At the r2SCAN+U level, the (01-12) surface of GaMoF6 [R-3] (ending in F over 2 F, from the bulk band edges) shows an ionization potential of 8.93 eV.